Crystal & Space group & Functional & Result \\
\hline
LiZnNiF₆ & P4₂nm & r2SCAN+U & size of the Zn NMR quadrupolar coupling CQ 10.4 MHz; highest zero-field quadrupole resonance frequency of the Zn nuclei 2.99 MHz; principal component of the electric field gradient at the nickel site 14.1 ×10²¹ V/m²; quadrupole asymmetry parameter for nickel 0.28; size of the Ni NMR quadrupolar coupling CQ 55.4 MHz; highest zero-field quadrupole resonance frequency of the Ni nuclei 28.1 MHz \\
BaSrNiGe & R3m & r2SCAN+rVV10 & size of the Sr NMR quadrupolar coupling CQ 4.02 MHz; highest zero-field quadrupole resonance frequency of the Sr nuclei 0.670 MHz; principal component of the electric field gradient at the nickel site 3.53 ×10²¹ V/m²; quadrupole asymmetry parameter for nickel 0.00; size of the Ni NMR quadrupolar coupling CQ 13.8 MHz; highest zero-field quadrupole resonance frequency of the Ni nuclei 6.92 MHz \\
CuHf₂F₁₁ & C2/c & r²SCAN & size of the Hf NMR quadrupolar coupling CQ 1413 MHz; highest zero-field quadrupole resonance frequency of the Hf nuclei 301 MHz \\
CsKSiSe2S & C2/m & r2SCAN+rVV10 & size of the K NMR quadrupolar coupling CQ 1.21 MHz; highest zero-field quadrupole resonance frequency of the K nuclei 0.625 MHz; principal component of the electric field gradient at the silicon site -2.88 ×10²¹ V/m²; quadrupole asymmetry parameter for silicon 0.84; principal component of the electric field gradient at the sulfur site -12.1 ×10²¹ V/m²; quadrupole asymmetry parameter for sulfur 0.58 \\
LuO(OH) & P2₁/m & r²SCAN & size of the H NMR quadrupolar coupling CQ 0.310 MHz; highest zero-field quadrupole resonance frequency of the H nuclei 0.232 MHz \\
CsRb₂EuF₆ & C2/m & r²SCAN & size of the Rb NMR quadrupolar coupling CQ 11.5 MHz; highest zero-field quadrupole resonance frequency of the Rb nuclei 6.64 MHz \\
ScZr₂N₃ & P3̄m1 & r²SCAN & size of the Zr NMR quadrupolar coupling CQ 1.78 MHz; highest zero-field quadrupole resonance frequency of the Zr nuclei 0.535 MHz \\
Y₅NiGa₂ & Pbam & r²SCAN & size of the Ga NMR quadrupolar coupling CQ 26.2 MHz; highest zero-field quadrupole resonance frequency of the Ga nuclei 13.1 MHz \\